Simulation summary

[optB88-vdW//rev-vdW-DF2] reaction Ru(CH2CHCH2)2(cod)* + H* → Ru(CH2CHCH2)(cod)* + CH3CHCH2* on Ru(0001), cod: 1,5-cyclooctadiene (remark: the same calculation in rev-vdW-DF2 missed its lab check): transition-state energy relative to the separately adsorbed reactants = 1.22 eV
[rev-vdW-DF2] reaction CH3NC* + O* → CH2NC* + OH* on the Mo(111) surface (remark: this method missed its lab check): transition-state energy relative to the separately adsorbed reactants = 1.28 eV